Measurements on GaAs (F-43m) find an electron mass of 0.0665 m_e (bulk). wurtzite gallium(III) arsenide [#186] was studied in DFT-LDA, where its mean electron mass equals 0.03 m_e.
Within HSE06+D3, C2H5F6N2As [#14] is found to have a mean electron mass of 1.13 m_e.